Computed values

[transition-state theory on ωB97M-V//r2SCAN+rVV10] amorphous SiO2 film surface with an areal OH density of 4.1/nm², reaction O-H* + Hf(MeCp)2Me2 → O-Hf(MeCp)2Me* + CH4 (Hf(MeCp)2Me2 = dimethylbis(methylcyclopentadienyl)hafnium), A = 1.45 nm², P = 10 Pa (remark: r2SCAN+rVV10 missed its lab check on sticking probabilities; one patch of a glass that a learned potential made; the slab has a lower form): kB T² d ln k/dT for the reaction from the adsorbed state at 250 °C = 0.58 eV, lg(k/s⁻¹) for the reaction starting from the adsorbed state, 250 °C = 5.5, log10 of the reverse rate constant in s⁻¹ at 250 °C = -11.8, log10 of the reactive sticking probability at 250 °C = -2.2
[transition-state theory on ωB97M-V//r2SCAN+rVV10] a-Si3N4 with an areal density of 4.3 per nm² for NH2 and 4.3 per nm² for NH, reaction N-H* + Ru(EtCp)(NC4H4) → N-Ru(EtCp)* + pyrrole (Ru(EtCp)(NC4H4) = (ethylcyclopentadienyl)(pyrrolyl)ruthenium) at a full inhibitor layer of acetylacetone (enol) (bound by Hacac + NH2* → C5H7O2* + NH3; 3.4 per nm²), less one molecule per cell,, A = 1.16 nm², P = 10 Pa (remark: not checked against measurements; its edge-sharing tetrahedra may be unusually reactive; one patch of a glass that a learned potential made; the slab has a lower form; with estimated vibrations): kB T² d ln k/dT for the reaction from the adsorbed state at 250 °C = 2.74 eV, lg(k/s⁻¹) for the reaction starting from the adsorbed state, 250 °C = -14.1, log10 of the reverse rate constant in s⁻¹ at 250 °C = 8.8, Ea for desorption of the gaseous product (Arrhenius, 250 °C) = 0.71 eV, log10 of the desorption rate constant of the gaseous product in s⁻¹ at 250 °C = 11.8, log10 of the reactive sticking probability at 250 °C = -23.5
[transition-state theory on optB88-vdW//r2SCAN+rVV10] bare W(110), reaction Hf(OiPr)4 → C12H27HfO4* + H* (by C-H scission; Hf(OiPr)4 = tetraisopropoxohafnium) at a full inhibitor layer of bis(dimethylamino)dimethylsilane (bound by SiMe2(NMe2)2 → SiC4H12N* + C2H6N*; 1.3 per nm²), 1.48 nm² cell, gas at 10 Pa (remark: not checked against measurements; an unconfirmed saddle; the inhibitors move aside, over an unknown barrier; with estimated vibrations): kB T² d ln k/dT for the reaction from the adsorbed state at 250 °C = 1.32 eV, lg(k/s⁻¹) for the reaction starting from the adsorbed state, 250 °C = -3.1, log10 of the reverse rate constant in s⁻¹ at 250 °C = 4.2, log10 of the reactive sticking probability at 250 °C = -12.4
[transition-state theory on optB88-vdW//r2SCAN+rVV10] bare (0001) face of ruthenium, reaction Ru(EtCp)(dmpd) → C14H19Ru* + H* (by C-H scission; Ru(EtCp)(dmpd) = (2,4-dimethylpentadienyl)(ethylcyclopentadienyl)ruthenium) at a full inhibitor layer of trimethoxy(propyl)silane (bound by Si(nPr)(OMe)3 → SiC6H15O3* + ½ H2; 1.9 per nm²), less one molecule per cell,, A = 1.57 nm², P = 10 Pa (remark: not checked against measurements; with estimated vibrations): kB T² d ln k/dT for the reaction from the adsorbed state at 250 °C = 0.24 eV, lg(k/s⁻¹) for the reaction starting from the adsorbed state, 250 °C = 10.8, log10 of the reverse rate constant in s⁻¹ at 250 °C = 7.4, log10 of the reactive sticking probability at 250 °C = 0.0
[transition-state theory on HSE06-D3(BJ)//r2SCAN+rVV10] amorphous Al2O3 film surface with an areal OH density of 7.2/nm², reaction O-H* + MoOF4 → O-MoOF3* + HF at a full inhibitor layer of bis(dimethylamino)dimethylsilane (bound by SiMe2(NMe2)2 + H* → SiC4H12N* + C2H7N; 1.8 per nm²), A = 1.11 nm², P = 10 Pa (remark: not checked against measurements; a higher saddle may lie on the way; one patch of a glass that a learned potential made; the slab has a lower form; with estimated vibrations): kB T² d ln k/dT for the reaction from the adsorbed state at 400 °C = 0.54 eV, lg(k/s⁻¹) for the reaction starting from the adsorbed state, 400 °C = 9.2, log10 of the reverse rate constant in s⁻¹ at 400 °C = 8.5, log10 of the reactive sticking probability at 400 °C = 0.0
[transition-state theory on rev-vdW-DF2//r2SCAN+rVV10] amorphous HfO2 film surface with an areal OH density of 6.7/nm², reaction O-H* + Hf(MeCp)2Me(OMe) → O-Hf(MeCp)2Me* + MeOH (Hf(MeCp)2Me(OMe) = methoxo(methyl)bis(methylcyclopentadienyl)hafnium), A = 1.19 nm², P = 10 Pa (remark: this method missed its lab check on sticking probabilities; a lower path may exist; one patch of a glass that a learned potential made): kB T² d ln k/dT for the reaction from the adsorbed state at 250 °C = 0.84 eV, lg(k/s⁻¹) for the reaction starting from the adsorbed state, 250 °C = 3.3, log10 of the reverse rate constant in s⁻¹ at 250 °C = 10.5, log10 of the reactive sticking probability at 250 °C = -4.4